{"compound": "amorphous In-Ga oxide (In:Ga = 1:1)", "system": "O atom (bonded to 1 In and 2 Ga; 2.73 Å from the defect) at interstitial H (charge -1; as a hydroxyl; nearest metals In at 2.4 Å, Ga at 2.4 Å, Ga at 2.5 Å, Ga at 2.8 Å and Ga at 3.1 Å)", "method": "HSE06 on r²SCAN geometries", "remark": "such values missed their lab check; a learned potential made the glass; it may ionize in a larger cell; metals trap two of the electrons, and in HSE06 such forms are almost never as stable as charge +1", "electric quadrupole coupling constant C_Q of the O-17 nucleus [MHz]": 3.93}
{"compound": "amorphous Ga-Zn oxide (Ga:Zn = 2:1)", "system": "O atom (of a hydroxyl; neighbours Ga at 1.88 Å (which has 5 O), Zn at 2.01 Å (5 O); H at 0.972 Å; 0.97 Å from the defect) at interstitial H (charge -1; as a hydroxyl; nearest metals Ga at 2.4 Å, Zn at 2.5 Å, Zn at 2.7 Å, Ga at 3.2 Å and Ga at 3.2 Å)", "method": "LAK on r²SCAN geometries", "remark": "such values missed their lab check; a learned potential made the glass; metals trap two of the electrons; the sign means little, as η is near 1", "electric quadrupole coupling constant C_Q of the O-17 nucleus [MHz]": -6.26, "electric field gradient asymmetry parameter": 0.81}
{"compound": "In-Zn-O in the amorphous phase (In:Zn at. ratio 1:1)", "system": "O atom (neighbours In at 2.12 Å (which has 5 O), In at 2.14 Å (5 O), Zn at 2.15 Å (4 O), In at 2.19 Å (5 O); 2.6 Å from the defect) at an O vacancy with one H 3.6 Å away (charge -1; as H on metal; the missing O was bonded to 1 In and 3 Zn; the metals nearest to the vacant site are In at 2.0 Å, Zn at 2.1 Å, In at 2.4 Å, In at 2.6 Å and Zn at 3.1 Å)", "method": "LAK on r²SCAN geometries", "remark": "such values missed their lab check; a learned potential made the glass; it may ionize in a larger cell; metals trap two of the electrons, and in HSE06 such forms are almost never as stable as charge +1", "electric quadrupole coupling constant C_Q of the O-17 nucleus [MHz]": 2.80, "electric field gradient asymmetry parameter": 0.86}
{"compound": "In-Zn-O in the amorphous phase (In:Zn at. ratio 1:3)", "system": "O atom (bonded to 4 Zn; 3.56 Å from the defect) at interstitial H (charge -1; as a hydroxyl; nearest metals Zn at 2.2 Å, Zn at 2.4 Å, Zn at 2.5 Å, Zn at 2.5 Å and Zn at 2.6 Å)", "method": "LAK on r²SCAN geometries", "remark": "such values missed their lab check; a learned potential made the glass; it may ionize in a larger cell; metals trap two of the electrons, and in HSE06 such forms are almost never as stable as charge +1", "electric quadrupole coupling constant C_Q of the O-17 nucleus [MHz]": 3.25}